With PET-MAD (a learned potential), we obtain for Sb hopping along Si²⁺-Si³⁺-O at a Si(001)/SiO2 interface, model B (entry 15: Si-Si 2.32 Å, Si-O-Si 138°) at -1.2% strain an energy change in the hop of -1.28 eV and a migration barrier of 0.255 eV.